Calculated properties

* La4Ni2ThTe8 (I-4): HSE theoretical band gap 1.24 eV
* hexagonal La4Be63Si4 (P-6, No. 174): r²SCAN theoretical band gap 0.00 eV
* cubic NaSr4B3N6 (Im-3m, No. 229): HSE theoretical band gap 3.14 eV
* hexagonal GdLu2H3O3 (P-6, No. 174): HSE theoretical band gap 4.62 eV
* rhombohedral Ga2O3 (R-3m, No. 166): HSE theoretical band gap 4.25 eV; vs measured: Ga2O3 (β, C2/m): band gap = 4.8 eV (298 K)
* cubic Pb2Y2O7 (Fd-3m, No. 227): DD-r2SCANH with spin-orbit coupling theoretical band gap 2.88 eV
* orthorhombic Y3Bi5O8I4Br4 (Cmm2, No. 35): r2SCAN+rVV10 theoretical band gap 2.63 eV
* monoclinic Ca2CdO3 (C2/m, No. 12): r²SCAN theoretical band gap 3.05 eV
* monoclinic NiInTe4 (P2/m, No. 10): r2SCAN+rVV10 theoretical band gap 0.00 eV
* cubic Sc3Zn3N (Fd-3m, No. 227): HSE theoretical band gap 0.00 eV
* trigonal KCuMgTe2 (P3m1, No. 156): HSE06 with spin-orbit coupling theoretical band gap 1.74 eV
* rhombohedral Y6WO12 (R-3, No. 148): HSE theoretical band gap 4.70 eV
* cubic Li2HgBr4 (Fd-3m, No. 227): HSE theoretical band gap 2.87 eV
* TiZnAl17As19 (P1): HSE theoretical band gap 1.83 eV
* monoclinic BiTaO5 (Cc, No. 9): r²SCAN theoretical band gap 1.25 eV
* cubic SrAl12Sb6Se10 (I-43m, No. 217): r2SCAN+rVV10 theoretical band gap 1.80 eV
* Cu2SiO3 (P6/mmm): HSE theoretical band gap 3.39 eV
* rhombohedral KSr2Ca2N2ClF2 (R3m, No. 160): HSE theoretical band gap 2.59 eV
* ScGa3O6 (Pna21): G0W0 with spin-orbit coupling theoretical band gap 5.61 eV
* 4H-AlN: HSE theoretical band gap 5.31 eV; vs measured: AlN (4H, P63mc): band gap = 5.9 eV (film, 298 K, approximate value, epitaxial layer on 4H-SiC, reflectance spectra)
* Hf5Si3N (P63/mcm): GGA-PBEsol theoretical band gap 0.00 eV
* tetragonal Na4(BH4)3Br (P-42m, No. 111): HSE theoretical band gap 7.21 eV
* α-quartz GeO2 (P3121): HSEsol theoretical band gap 5.56 eV; vs measured: band gap = 6.6 eV (hexagonal, quartz type)
* triclinic SrSbF7 (P-1, No. 2): HSE theoretical band gap 6.25 eV
* triclinic Cu5Al25TeS39 (P1, No. 1): HSE theoretical band gap 2.70 eV
* trigonal LuBiAsCl3 (P-3, No. 147): HSE theoretical band gap 1.66 eV
* monoclinic Cs6Ag3Ta2SbTe12 (C2/c, No. 15): HSE theoretical band gap 1.41 eV
* tetragonal Ba2ZrSe4 (I4/mmm, No. 139): HSE theoretical band gap 0.87 eV
* NaPrTe2 (Fd-3m): HSE (remark: 4f levels left out) theoretical band gap 1.62 eV
* La2InAlO6 (P21/c): r2SCANh theoretical band gap 5.73 eV
* monoclinic RbAgZrTe2S (P21/m, No. 11): r²SCAN theoretical band gap 0.32 eV
* orthorhombic HgGaS2Cl (Cmc21, No. 36): HSE theoretical band gap 2.22 eV